Computed values

## CH$_{3}$F adsorbate on a clean TiN(100) substrate, adsorbed as the whole molecule, 0.86 per square nanometre
RPBE results
remark: the same calculation in r2SCAN+rVV10 missed its lab check; the program warned about an electronic state
E$_{ad}$ (negative values indicate attraction to the surface): -0.05 eV

## breaking of the germanium-hydrogen bond in GeH(SiH$_{3}$)(OH)-H (a molecular model of SiGe) by the F⁻ ion in water, with 3 extra explicit water molecules and 1 M etchant, via an associative route
ωB97M-V/SMD//B3LYP-D4 results
remark: this method missed its lab check; the change with temperature is unreliable; rough, as its top isn't a saddle; ωB97M-V's barriers for Ge and SiGe are far above those from measured etch rates
Gibbs free energy barrier at 80 °C (largest rise from the reactants or any preceding minimum): 159.7 kJ/mol
per-bond log10 TST rate (rate in s⁻¹) for 1 M etchant at T = 80 °C: -10.7

## RuF₅ + AlCl₃ → RuClF₄ + AlCl₂F (gas-phase ligand exchange)
ωB97X-D3(BJ) results
internuclear separation of the reacting Ru–F bond in the first reactant: 1.83 Å
MBO(Ru–F) for the reacting bond in the first reactant: 0.89
Hirshfeld charge q_Ru in reactant 1: 1.02 e
r(Al-Cl) for the reacting bond of reactant 2: 2.07 Å
Mayer bond order (MBO) of the reactive Al–Cl bond in the second reactant: 1.27
Hirshfeld charge at the Al center of the second reactant: 0.54 e

## rocksalt LuS (space group Fm$\bar{3}$m, No. 225), r2SCAN-relaxed structure
r2SCAN + Boltzmann transport with a constant mean free path results
remark: this method missed its lab check
normal Hall coefficient at 295 K (low field, negative for n-type conduction): -1.90 ×10⁻¹⁰ m³/C

## a-Si$_{3}$N$_{4}$ slab terminated by NH$_{2}$ (4.3 nm⁻²) and NH (4.3 nm⁻²), reaction [C5H7O2]* + MoO2Br2 → Br* + [C5H7O2]MoO2Br at a full inhibitor layer of acetylacetone (enol) (bound by Hacac + NH2* → C5H7O2* + NH3; 3.4 per nm²), 1.16 nm² supercell, gas pressure 10 Pa
transition-state theory on rev-vdW-DF2//r2SCAN+rVV10 results
remark: not checked against measurements; a higher saddle may lie on the way; its edge-sharing tetrahedra may be unusually reactive; one patch of a glass that a learned potential made; the slab has a lower form; with estimated vibrations
log k (base 10, k in s⁻¹) for the surface reaction from the adsorbed state at 400 °C: -12.4

## bare Ru(0001), reaction [C5H7O2]* + Ru(dmbd)(CO)3 → [C5H7O2]Ru(dmbd)(CO)2* + CO (Ru(dmbd)(CO)3 = tricarbonyl(2,3-dimethylbutadiene)ruthenium) at a full inhibitor layer of acetylacetone (enol) (bound by Hacac → C5H7O2* + ½ H2; 2.5 per nm²), less one molecule per cell,, 1.57 nm² cell, gas at 10 Pa
transition-state theory on rev-vdW-DF2//r2SCAN+rVV10 results
remark: not checked against measurements; from a constrained structure, not a true saddle; the products lie above the transition state; the top may be a constrained point on the way into the layer; with estimated vibrations
log k (base 10, k in s⁻¹) for the surface reaction from the adsorbed state at 250 °C: 8.2

## gas-phase reaction HCl + Si(NH2)4 → NH3 + SiCl(NH2)3, second reactant: a molecular model of an amino group; surface modeled: silicon nitride
transition-state theory with Eckart tunneling on CCSD(T)//ωB97X-D3(BJ) results
remark: not checked against measurements; overstated, as the saddle lies below the reactants
log₁₀ of the rate coefficient in cm³ molecule⁻¹ s⁻¹ at 100 °C in the high-pressure limit: -12.3
log₁₀ of the rate coefficient in cm³ molecule⁻¹ s⁻¹ at 200 °C in the high-pressure limit: -12.5
log₁₀ of the rate coefficient in cm³ molecule⁻¹ s⁻¹ at 300 °C in the high-pressure limit: -12.6
log₁₀ of the rate coefficient in cm³ molecule⁻¹ s⁻¹ at 400 °C in the high-pressure limit: -12.6

## amorphous In-Ga-Zn-O (In:Ga:Zn = 2:1:2), Zn atom (bonded to 4 O; 3.72 Å from the defect) at an O vacancy (charge +2; the missing O was bonded to 3 In; nearest metals In at 2.2 Å, In at 2.9 Å, In at 3.0 Å, Zn at 3.1 Å and Ga at 3.6 Å)
DFT-r2SCAN results
remark: such values missed their lab check; a learned potential made the glass
C_Q(⁶⁷Zn): -30.8 MHz
asymmetry parameter η of the electric field gradient tensor: 0.71

## glassy SrTiO$_{3}$, reaction Sr-O + H2O → Sr-OH + H-O of one molecule with one Sr-O bond, single typical site, bond length 2.65 Å, first shell of target Sr: 7 O, of leaving O: 1 Ti and 3 Sr, angles to the bond at O: 101°, 116°, 125°
rev-vdW-DF2 on r2SCAN+rVV10 geometries results
remark: not checked against measurements; a learned potential made the glass; other bonds change too; the search is unsure in glasses with a metal
pre-reaction complex (PRC) formation energy from the free gas molecule and the empty glass host: 0.27 eV

## cubic Cu (space group Fm$\bar{3}$m, No. 225), Ru impurity on the (111) surface, Ru_Cu substitution in the A-step edge row, unreconstructed (557) vicinal with 12.4 Å wide terraces, 1 Ru per 7.6 Å of step
r2SCAN+rVV10 on rescaled PBEsol geometries results
μ(Ru): 1.6 μB

## (100) slab in vacuum with 6 cation layers cleaved from bulk θ-Al$_{2}$O$_{3}$ (space group C2/m), planes indexed in a 11.8 × 2.9 × 5.6 Å lattice, (2×1) surface mesh, loading of 3 HF/33 Å² on each face
one-shot HSE06 on r2SCAN+rVV10 orbitals and geometries results
remark: not checked against measurements; some molecules are loosely bound and turn easily; sensitive to the arrangement of H; the k-mesh can miss a band edge
ionisation energy (mean of both faces): 8.94 eV
electron affinity averaged over both surfaces: 2.35 eV
calculated band gap (counting any surface states): 6.58 eV

## a-In-Ga-O (cation ratio In:Ga = 1:2), Ga atom (neighbours O at 1.79, 1.84, 1.86 and 1.94 Å; nearest metal Ga at 2.83 Å; 4.41 Å from the defect) at an O vacancy (charge +1; the missing O was bonded to 2 In and 2 Ga; nearest metals Ga at 1.7 Å, In at 2.0 Å, In at 2.4 Å, Ga at 2.5 Å and Ga at 3.4 Å)
DFT-r2SCAN results
remark: not checked against measurements; a learned potential made the glass; this method's Ga and In couplings were 30 to 70% too small in two measured radicals; the isotropic part lacks core polarization; this form is never the stable one in HSE06
⁶⁹Ga Fermi-contact hyperfine constant: 56.3 MHz
⁶⁹Ga principal hyperfine coupling (smallest in magnitude): 53.9 MHz
principal value of A(⁶⁹Ga) with the second-largest magnitude: 54.0 MHz
⁶⁹Ga HFC tensor principal value of greatest magnitude: 60.9 MHz

## otherwise H-covered Si(110), band of the Si-H stretch of SiH bonded to three Si (3 modes per cell) at the reacting site after the step PH3(g) → PH2* + H* (at two bonded surface atoms (bare Si and bare Si)), 1.3 nm² cell
r2SCAN+rVV10 results
remark: not checked against measurements; this method's intensities are noisy on Si and Ge, and weak ones by twofold or more; the product may have lower forms
surface-normal component of the infrared intensity per cell: 21 km/mol

## cubic Ag (space group Fm$\bar{3}$m, No. 225), substitutional molybdenum impurity (MoAg)
DFT-r2SCAN results
relaxation volume V$_{rel}$ calculated with a supercell of 216 lattice sites: 2.1 Å^3
d$_{min}$(defect–Ag): 2.91 Å
Bader charge on the Mo point-defect atom: 0.64 e
local magnetic moment of the Mo defect atom, positive when parallel to the cell's total moment: 2.96 μB

## SiO$_{2}$(101) (α-cristobalite, 4.9 single silanols/nm²), band of the O-H stretch of hydrogen-bonded OH bonded to Si (the lower in wavenumber of 2 such; one mode per cell) at the reacting site after the step O-H* + SiPh(OMe)3 → O-SiPh(OMe)2* + MeOH, A$_{cell}$ = 1.6 nm²
r2SCAN+rVV10 results
remark: such values missed their lab check in r2SCAN+rVV10; the product may have lower forms; rough for a hydrogen-bonded group
anharmonic wavenumber estimated from a Morse potential: 3101 cm-1

## amorphous In-Ga-Zn-O (In:Ga:Zn = 4:1:1), H atom (of a hydroxyl; nearest O at 0.972 and 2.37 Å; its O has In at 2.24 Å (which has 6 O), In at 2.25 Å (6 O), In at 2.46 Å (5 O)) at an O vacancy holding two H (charge +2; as one H on metal and a hydroxyl; the missing O was bonded to 4 In; nearest metals In at 2.1 Å, In at 2.2 Å, In at 2.3 Å, In at 2.7 Å and In at 3.6 Å)
LAK on r2SCAN geometries results
remark: such values missed their lab check, which had only other elements; a learned potential made the glass; includes a lasting rearrangement of the glass
nuclear quadrupole coupling constant C_Q of ²H: 0.284 MHz
asymmetry parameter η of the electric field gradient tensor: 0.02

## intermediate in the aqueous cleavage of the Ga-N bond of [Ga(OH)3-NH2]⁻ (a cluster model of GaN in an alkali) by H2O2 (keeping its O-O bond), 3 further explicit waters, etchant at 1 mol/L, a path on which the metal first binds the new group; at this point: with the bond whole and a new group other than water on the metal
ωB97M-V/SMD//B3LYP-D4 results
Wiberg bond index (WBI) for the Ga-N bond to the departing group: 0.37
partial charge on the central Ga from IAO population analysis: 1.26 e
net atomic charge of the leaving N from IAO population analysis: -0.77 e

## aqueous-phase Si–Br cleavage through HF attack on a SiH$_{2}$(SiH$_{3}$)–Br cluster representing silicon after halogen etching, with 3 extra explicit water molecules and 1 M etchant, via an associative route
r2SCAN-D4/SMD//B3LYP-D4 results
remark: this method missed its lab check; the change with temperature is unreliable; rough, as its top isn't a saddle
per-bond log10 TST rate (rate in s⁻¹) for 1 M etchant at T = 80 °C: 6.8

## the gas-phase dissociative electron attachment e⁻ + WF5(OEt) → WF4(OEt) + F⁻
PBE0-D3(BJ)//ωB97X-D3(BJ) results
remark: not checked against measurements
reaction threshold energy from thermochemistry at 0 K: 1.70 eV

## aqueous cleavage of the Si-O bond of Si(OSi(OH)3)F2-OSi(OH)3 (a cluster model of SiO2) by F⁻, extra explicit waters: 3, etchant: 1 M, mechanism: associative, path: alternative to the lowest found
ωB97M-V/SMD//B3LYP-D4 results
remark: this method missed its lab check
Gibbs free energy barrier at 25 °C (largest rise from the reactants or any preceding minimum): 56.7 kJ/mol

## In3AlAs4 (space group P-43m), H on As's site, an ordered alloy, with the pure elements as reservoirs
DFT-HSE06 results
remark: not checked against measurements
formation energy with the Fermi level at midgap: 2.53 eV
equilibrium charge state for a mid-gap Fermi level: 0.00 e
defect formation energy ΔH$_{D}$,q (q = +2, E$_{F}$ = E$_{V}$): 1.55 eV
defect formation energy ΔH$_{D}$,q (q = 0, E$_{F}$ = E$_{V}$): 2.53 eV

## monoclinic Ru$_{4}$Al$_{13}$ (space group C2/m, No. 12)
RPBE//rev-vdW-DF2 results
ΔH$_{f}$: -0.51 eV atom⁻¹

## fluorinated HfO$_{2}$(001) (monoclinic), 7.6 bridging F nm⁻², after adsorption of 0.9 HF nm⁻², A = 1.05 nm² per surface cell
r2SCAN+rVV10 results
remark: from a provisional projection; the starting surface has a lower form
mean ICOHP per F-Hf bond, added F with 1 Hf neighbors: -6.86 eV
ICOBI bond index of the F–Hf bonds, averaged over added F with Hf coordination number 1: 0.80

## gas-phase dissociative electron attachment e⁻ + Mo(NtBu)2(OH) → Mo(NtBu)2⁻ + OH
B2GP-PLYP-D3(BJ)//ωB97X-D3(BJ) results
remark: not checked against measurements
reaction threshold energy from thermochemistry at 0 K: 3.76 eV